Calculated properties

- substitutional Br at the Co site 1.9 Å below the Co/Si-terminated CoSi2(110) surface: rev-vdW-DF2 (remark: metastable, as the impurity lies over 1 eV lower away from the site) height h of Br above the top atoms of the bare surface -1.33 Å, deviation of the bromine atom from the regular lattice position 0.60 Å, shortest Br–Si distance 2.65 Å, partial charge on Br from Bader analysis -0.61 e, maximum host-atom displacement 1.05 Å
- methylated amorphous SiO2 (a model of SiOCH), with 2.8 Si-CH3 and 1.4 OH per nm², RuO4 adsorbed on a full inhibitor layer of butyl(dimethylamino)dimethylsilane (bound by SiMe2(nBu)(NMe2) + H* → SiC6H15* + C2H7N; 0.7 per nm²), 1.45 nm² cell: HSE06-D3(BJ)//r2SCAN+rVV10 (remark: not checked against measurements; one patch of a glass that a learned potential made; the slab may have a lower form) ΔE_ads for the molecularly adsorbed state (negative = stable) -0.51 eV
- clean InP(110) slab, surface In atom (bonded to 3 P, and to Cl of the adsorbate; 0.3 Å below the adsorbate-free surface's top heavy atom) beside the adsorbed product of the step MoO2Cl2 → MoO2Cl* + Cl*, coverage 0.68 per nm²: HSE06 ΔSCF on r2SCAN+rVV10 geometries (remark: its lab check passed, but had no case like this; its calibration, in a metal, may not carry over; the product may have lower forms) E_B(In 3d5/2) (adsorbate-free surface E_vac = 0, calibrated to one experimental line) 449.37 eV
- reactant complex of the gas-phase abstraction Pt(CH3)2(cod) + Cl → Pt(cyclo[CH2CH2CHCHCH2CHCHCH])(CH3)2 + HCl, doublet; cod: 1,5-cyclooctadiene: ωB97X-D3(BJ) entropy relative to the separated reactants at 298 K and 1 bar -118.0 J/(mol K), r(Pt–Cl) for the extra bond linking the two reactants 2.46 Å, Mayer bond order of the additional Pt–Cl bond between the two reactants 0.77, Σq_Hirshfeld (atoms of reactant 1) 0.32 e, excess of spin-up over spin-down electrons on the first reactant's atoms 0.71
- amorphous Ga2O3, O atom (bonded to 3 Ga; 3.17 Å from the defect) at an O vacancy holding one H (charge +1; as H on metal; the missing O was bonded to 3 Ga; nearest metals Ga at 1.7 Å, Ga at 2.5 Å, Ga at 2.6 Å, Ga at 3.6 Å and Ga at 3.6 Å): HSE06 on r2SCAN geometries (remark: such values missed their lab check; a learned potential made the glass; includes a lasting rearrangement of the glass) ¹⁷O C_Q -6.07 MHz
- anatase TiO2 with 1 Zn for Ti and 1 O vacancy in 8 formula units, lowest arrangement found, stress-free, space group Cm: HSE06 on r2SCAN+rVV10 geometries (remark: not checked against measurements) calculated band-gap energy 3.91 eV
- an extra Mg atom in amorphous Ti37Al27C36, relaxed from the largest voids, mean over sites: RPBE on r2SCAN geometries (remark: not checked against measurements; a learned potential made the glass) E_sol (ref. bulk Mg) 0.71 eV
- SiO2 on the polar faces of 4H-SiC, O atom (bonded to 1 C at 1.45 Å and 1 Si at 1.62 Å with an angle of 126°; 0.6 Å into the amorphous SiO2 from the interface at the C face (000-1) of 4H-SiC) in a stack: HSE06 (remark: one small model of the interface) ground-state intrinsic atomic orbital (IAO) charge on the oxygen atom -0.67 e